First-principles data

RbCuVCl₆ in C2; r2SCAN+U+rVV10; magnitude of C_Q(Cu): 76.8 MHz; maximum copper nuclear quadrupole resonance (NQR) frequency: 38.4 MHz; V_zz at the V nucleus: -8.32 ×10²¹ V/m²; asymmetry parameter η of the V EFG tensor: 0.28; magnitude of C_Q(V): 10.5 MHz; maximum vanadium nuclear quadrupole resonance (NQR) frequency: 2.23 MHz
MnCu₄Al in Cmmm; r²SCAN; magnitude of C_Q(Al): 0.820 MHz; maximum aluminum nuclear quadrupole resonance (NQR) frequency: 0.221 MHz